Simulation summary

With DFT (PBEsol), we obtain for Ag impurity in the Σ17 (410)/[001] symmetrical tilt grain boundary of fcc Cu (areal solute density 1/0.79 nm⁻²) (remark: only its sign in r2SCAN was checked against measurements) a Rice-Wang change in the work of separation per solute atom (negative if embrittling) (solute at its most stable site on either fracture surface) of 0.06 eV.